Simulation summary

Q: What does LAK give for CuAgIn5Sn (P4mm, #99) (remark: doubtful)?
A: The density of electronic states g(E) within roughly 0.2 eV on either side of the Fermi level is 0.330 states/eV per atom.